Q: What does hybrid DFT (HSE06) give for tetragonal Zr4N2O5 (I4cm) (remark: without LO-TO splitting)?
A: The highest zone-center phonon frequency is 776 cm-1.

Q: What does r2SCAN+rVV10 give for MoTiSnS6 (P3m1)?
A: The formation energy is -0.91 eV/atom.